DFT results

[GGA-PBEsol] Hg2Cd5Te7 in R3m: cell volume per atom = 34.3 Å³/atom
[r2SCAN+rVV10] VInO4 in Cmcm, +3% biaxial strain in the (001) plane: theoretical direct gap E_g,dir = 3.616 eV